DFT-r2SCAN run on amorphous In-Ga mixed oxide with a molar In-to-Ga ratio of 3:1, O atom (bonded to 4 In; 3.53 Å from the defect) at interstitial H (charge +1; as a hydroxyl; nearest metals In at 2.7 Å, In at 2.7 Å, In at 2.8 Å, In at 2.9 Å and In at 3.0 Å) (remark: such values missed their lab check; a learned potential made the glass; includes a lasting rearrangement of the glass) finished: ¹⁷O quadrupole coupling C_Q (eQV_zz/h) = -1.27 MHz, electric field gradient asymmetry parameter = 0.32
LAK on r2SCAN geometries run on amorphous 2:3:1 indium-gallium-zinc oxide, O atom (bonded to 1 In and 2 Ga; 3.85 Å from the defect) at an O vacancy (charge 0; the missing O was bonded to 2 In, 1 Ga and 1 Zn; nearest metals In at 1.9 Å, Ga at 2.2 Å, Zn at 2.4 Å, In at 2.8 Å and Ga at 3.5 Å) (remark: such values missed their lab check; a learned potential made the glass) finished: ¹⁷O quadrupole coupling C_Q (eQV_zz/h) = 5.03 MHz
DFT-r2SCAN run on amorphous Ga-Zn mixed oxide with a molar Ga-to-Zn ratio of 1:1, O atom (bonded to 1 Ga and 2 Zn; 3.38 Å from the defect) at interstitial H (charge -1; as a hydroxyl; nearest metals Zn at 2.2 Å, Zn at 2.4 Å, Ga at 2.5 Å, Ga at 3.0 Å and Ga at 3.0 Å) (remark: such values missed their lab check; a learned potential made the glass; metals trap two of the electrons; includes a lasting rearrangement of the glass) finished: ¹⁷O quadrupole coupling C_Q (eQV_zz/h) = 4.94 MHz, electric field gradient asymmetry parameter = 0.56
HSE06 on r2SCAN geometries run on amorphous 4:1:1 indium-gallium-zinc oxide, O atom (bonded to 1 In, 1 Ga and 1 Zn at 1.84 to 2.03 Å), pristine, quenched model 6 (remark: such values missed their lab check; a learned potential made the glass) finished: ¹⁷O quadrupole coupling C_Q (eQV_zz/h) = 4.44 MHz
LAK on r2SCAN geometries run on amorphous 2:1:3 indium-gallium-zinc oxide, O atom (bonded to 1 In and 3 Zn; 3.50 Å from the defect) at an O vacancy (charge +2; the missing O was bonded to 2 Ga and 2 Zn; nearest metals Ga at 1.9 Å, Zn at 2.4 Å, Ga at 2.4 Å, Zn at 2.5 Å and Zn at 3.6 Å) (remark: such values missed their lab check; a learned potential made the glass; includes a lasting rearrangement of the glass) finished: ¹⁷O quadrupole coupling C_Q (eQV_zz/h) = 1.21 MHz
DFT-r2SCAN run on a-InGaZnO4 (low density, 5.53 g/cc), O atom (bonded to 1 In, 1 Ga and 1 Zn; 2.80 Å from the defect) at an O vacancy holding one H (charge -1; as H on metal; the missing O was bonded to 1 Ga and 2 Zn; nearest metals Zn at 1.2 Å, Zn at 1.8 Å, Ga at 1.9 Å, Zn at 3.3 Å and Ga at 3.8 Å) (remark: such values missed their lab check; a learned potential made the glass; it may ionize in a larger cell; metals trap two of the electrons, and in HSE06 such forms are almost never as stable as charge +1) finished: ¹⁷O quadrupole coupling C_Q (eQV_zz/h) = 5.38 MHz, electric field gradient asymmetry parameter = 0.30
DFT-r2SCAN run on amorphous 1:4:1 indium-gallium-zinc oxide, O atom (bonded to 3 Ga; 2.72 Å from the defect) at interstitial H (charge -1; as H on metal; nearest metals Zn at 1.6 Å, Ga at 1.8 Å, Ga at 2.4 Å, Ga at 2.8 Å and Ga at 2.9 Å) (remark: such values missed their lab check; a learned potential made the glass; usually not the lowest form at this charge; includes a lasting rearrangement of the glass) finished: ¹⁷O quadrupole coupling C_Q (eQV_zz/h) = 5.01 MHz, electric field gradient asymmetry parameter = 0.81
LAK on r2SCAN geometries run on amorphous In-Ga-Zn oxide (In:Ga:Zn = 3:1:1), O atom (bonded to 3 In and 1 Ga; 3.56 Å from the defect) at an O vacancy (charge 0; the missing O was bonded to 4 In; nearest metals In at 1.8 Å, In at 2.1 Å, In at 2.4 Å, In at 2.6 Å and In at 3.8 Å) (remark: such values missed their lab check; a learned potential made the glass) finished: ¹⁷O quadrupole coupling C_Q (eQV_zz/h) = 2.40 MHz
HSE06 on r2SCAN geometries run on amorphous Ga-Zn mixed oxide with a molar Ga-to-Zn ratio of 2:1, O atom (bonded to 1 Ga and 2 Zn; 3.69 Å from the defect) at an O vacancy holding one H (charge +1; as H on metal; the missing O was bonded to 2 Ga and 1 Zn; nearest metals Ga at 1.6 Å, Zn at 1.9 Å, Ga at 2.1 Å, Zn at 3.4 Å and Zn at 3.7 Å) (remark: such values missed their lab check; a learned potential made the glass) finished: ¹⁷O quadrupole coupling C_Q (eQV_zz/h) = 6.76 MHz
DFT-r2SCAN run on amorphous In-Ga mixed oxide with a molar In-to-Ga ratio of 1:2, O atom (bonded to 3 Ga; 2.83 Å from the defect) at an O vacancy holding one H (charge +1; as H on metal; the missing O was bonded to 2 In and 2 Ga; nearest metals Ga at 1.9 Å, In at 2.1 Å, In at 2.3 Å, Ga at 2.5 Å and Ga at 3.7 Å) (remark: such values missed their lab check; a learned potential made the glass; the structure isn't a minimum in HSE06) finished: ¹⁷O quadrupole coupling C_Q (eQV_zz/h) = 4.34 MHz, electric field gradient asymmetry parameter = 0.55
LAK on r2SCAN geometries run on amorphous In-Zn oxide (In:Zn = 5:1), O atom (bonded to 4 In; 3.11 Å from the defect) at interstitial H (charge +1; as a hydroxyl; nearest metals In at 2.6 Å, In at 2.7 Å, In at 2.8 Å, In at 2.9 Å and In at 3.1 Å) (remark: such values missed their lab check; a learned potential made the glass) finished: ¹⁷O quadrupole coupling C_Q (eQV_zz/h) = -1.10 MHz
HSE06 on r2SCAN geometries run on amorphous In-Zn mixed oxide with a molar In-to-Zn ratio of 1:1, O atom (bonded to 4 In; 2.46 Å from the defect) at an O vacancy with one H 3.4 Å away (charge -1; as H on metal; the missing O was bonded to 3 In and 1 Zn; the metals nearest to the vacant site are Zn at 1.6 Å, In at 1.9 Å, In at 1.9 Å, In at 2.8 Å and In at 3.4 Å) (remark: such values missed their lab check; a learned potential made the glass; it may ionize in a larger cell; metals trap two of the electrons, and in HSE06 such forms are almost never as stable as charge +1) finished: ¹⁷O quadrupole coupling C_Q (eQV_zz/h) = 2.56 MHz